First-principles data

Crystal & Symmetry & Theory & Result \\
\hline
GaGeS & R$\bar{3}$m & r2SCAN+rVV10 & effective mass of electrons in the (001) plane 0.18 m0; electron effective mass along the c axis 0.17 m0 \\
KCr(CO3)(PO4) & P21 & r2SCAN+U & m$_e$* along b 2.9 m0; electron effective mass m* along a direction tilted 2° from the reciprocal axis a* 37 m0 \\
SrPb$_5$S$_6$ & C2/m & r2SCAN+rVV10 & electron mass 15° off the [10$\bar{1}$] direction 0.21 m0; m$_e$* along b 0.25 m0; electron mass 15° off the [101] direction 0.35 m0 \\
CsKNaSb & P$\bar{3}$m1 & r2SCAN+rVV10 & effective mass of electrons in the (001) plane 0.18 m0; electron effective mass along the c axis 0.24 m0 \\
Mn$_5$V$_4$O$_{12}$ & C2/c & r2SCAN+U & conduction-band effective mass along the bc-plane normal 3.6 m0; electron effective mass along the c axis 13 m0; m$_e$* along b 40 m0 \\
BiCrO$_3$ & P2$_1$/c & r2SCAN+U & m$_e$* along b 0.88 m0; electron effective mass m* along a direction tilted 3° from the reciprocal axis a* 1.5 m0; effective mass m$_n$* for electrons 3° away from the c axis 2.5 m0 \\
Na4BaSb2 & R-3m & r2SCAN+rVV10 & effective mass of electrons in the (001) plane 0.43 m0; electron effective mass along the c axis 0.32 m0 \\
Ni2(SeO3)(SeO4) & Cm & r2SCAN+U+rVV10 & electron mass 20° off the ab-plane normal 2.7 m0; m$_e$* along b 4.6 m0; electron effective mass along a direction 20° from [100] 13 m0 \\
Gd5O4(TeO3)2Br3 & C2/m & r²SCAN & m$_e$* along b 0.52 m0; electron mass 6° off the ab-plane normal 5.8 m0; electron effective mass along a direction 6° from [100] 46 m0 \\
Ce3PuO8 & R-3m & r²SCAN & effective mass of electrons in the (001) plane 9.3 m0 \\
In2SiF6 & P-3m1 & r²SCAN & effective mass of electrons in the (001) plane 0.71 m0; electron effective mass along the c axis 0.91 m0 \\
LiScSeS & R3m & r²SCAN & effective mass of electrons in the (001) plane 0.55 m0; electron effective mass along the c axis 0.83 m0 \\
AgMnSnS4 & Imma & r²SCAN & electron effective mass along the c axis 0.26 m0; electron effective mass along a 0.80 m0; m$_e$* along b 0.97 m0 \\
C12H12Ag2N8Zn & P-421c & r2SCAN+rVV10 & effective mass of electrons in the (001) plane 27 m0; electron effective mass along the c axis 1.6 m0 \\
Rb(O$_2$)F$_2$ & P$\bar{1}$ & r2SCAN+rVV10 & effective mass of electrons at an angle of 3° to the crystallographic b axis 19 m0 \\
SrSb$_2$Te$_4$ & Cmcm & r2SCAN+rVV10 & electron effective mass along a 0.11 m0; m$_e$* along b 0.20 m0; electron effective mass along the c axis 0.32 m0 \\
γ-PdCl2 & P21/c & r2SCAN+rVV10 & effective mass m$_n$* for electrons 6° away from the c axis 0.44 m0; electron effective mass m* along a direction tilted 6° from the reciprocal axis a* 0.82 m0; m$_e$* along b 1.2 m0 \\
Tl$_3$Nd$_2$AcTe$_6$ & C2/m & r2SCAN+rVV10 & electron effective mass along a direction 3° from [100] 0.37 m0; m$_e$* along b 0.53 m0; electron mass 3° off the ab-plane normal 1.9 m0 \\
Ca3Al2N4 & Pnna & r²SCAN & m$_e$* along b 0.38 m0; electron effective mass along a 0.46 m0; electron effective mass along the c axis 0.53 m0 \\
Na3Sr2TaS6 & C2/m & r²SCAN & electron effective mass m* along a direction tilted 18° from the reciprocal axis a* 1.1 m0; effective mass m$_n$* for electrons 18° away from the c axis 1.2 m0; m$_e$* along b 1.2 m0 \\
Tl2PbHfSe4 & C2/c & r2SCAN+rVV10 & electron mass 13° off the [10$\bar{1}$] direction 0.23 m0; m$_e$* along b 0.31 m0; electron mass 32° off the [101] direction 0.45 m0 \\
TlAuThTe$_3$ & Cmcm & r2SCAN+rVV10 & electron effective mass along a 0.58 m0; m$_e$* along b 0.92 m0; electron effective mass along the c axis 1.8 m0 \\
SrRuO$_4$ & I4$_1$/amd & r²SCAN & effective mass of electrons in the (001) plane 10 m0; electron effective mass along the c axis 7.4 m0 \\
RbBaMoF$_6$ & P$\bar{3}$1c & r2SCAN+U & effective mass of electrons in the (001) plane 0.59 m0; electron effective mass along the c axis 0.51 m0 \\